Computed values

calcium lead tin antimonide (Ca2Pb3SnSb2) (space group P-4m2) / LDA / average DOS within approximately ±0.2 eV of the Fermi level 0.556 states/eV per atom
yavapaiite-type BaMoP2O8, +1% biaxial strain in the (001) plane / PET-OMat-S (machine-learned potential) / energy relative to the unstrained structure 1.186 meV/atom / half-trace of the in-plane stress tensor (compression negative) 1.262 GPa
lead zirconium tin oxide (Pb2ZrSnO6) (space group Pmm2), -0.5% biaxial strain in the (001) plane / HSE06@PBE / calculated bandgap energy 3.5 eV
GeSi4 (space group R3m), -2.25% uniaxial strain along [11-20] / Tersoff (force field) / atomic volume 20 Å³/atom
hafnium titanium nitride (Hf3Ti4N7) (space group R-3m), +1.6% biaxial strain in the (0001) plane, other dimensions held / PET-MAD-S 1.6 (machine-learned potential) / energy relative to the unstrained structure 9.005 meV/atom / half-trace of the in-plane stress tensor (compression negative) 8.412 GPa
barium magnesium bromide (Ba2MgBr6) (space group P-3m1) / r2SCANh / calculated lowest direct bandgap 4.530 eV
bismuth ruthenium iron oxide (BiRuFe2O6) (space group R3) / SevenNet-l3i5 (machine-learned potential) / compression modulus 137 GPa
In4PAs3 (space group P-43m), +1.6% uniaxial strain along [111], other dimensions held / r²SCAN / lowest q = 0 optical phonon frequency ν_opt (minus sign if imaginary) 57.34 cm⁻¹
BaTiO3 (space group Amm2) / PBE0 / calculated lowest direct bandgap 4.726 eV; vs experimental value: BaTiO3 (P4mm): smallest direct gap 3.05 eV (298 K, optical absorption)
gallium aluminum nitride (Ga3AlN4) (space group Cm) / LDA / unit-cell parameter a 11.56 angstrom / lattice parameter b 3.139 angstrom / c lattice constant 5.433 angstrom / mass density 5.574 g/cc / mean nearest-neighbour distance 1.905 angstrom / conventional unit cell angle β 118.0 degrees
hcp Cu, -0.8% biaxial strain in the (0001) plane / PBE+D3(BJ) / average DOS within approximately ±0.2 eV of the Fermi level 0.323 states/eV per atom / average Fermi velocity 10.01 10⁵ m/s / energy relative to the unstrained structure 2.061 meV/atom
lead cadmium telluride (Pb5CdTe6) (space group C2/m), +2% uniaxial strain along [100] / PBEsol / unit-cell parameter a 7.953 angstrom / lattice parameter b 13.45 angstrom / c lattice constant 7.748 angstrom / mass density 8.138 g/cc / mean nearest-neighbour distance 3.121 angstrom / shortest Cd–neighbor distance in the first coordination shell 3.052 angstrom
tantalum tungsten molybdenum phosphide (TaWMoP3) (space group Cm) / PBE / average DOS within approximately ±0.2 eV of the Fermi level 0.504 states/eV per atom
CdS (space group P63mc) / r²SCAN / calculated lowest direct bandgap 1.586 eV; vs experimental value: CdS (sphalerite, F-43m): band gap 2.4 eV
zinc-blende SnGe, at 3 GPa / GFN1-xTB (tight binding) / atomic volume 27 Å³/atom
Pd-Ag compound Pd2Ag (space group Cmcm), at 8 GPa / vdW-DF-C09 / atomic volume 15 Å³/atom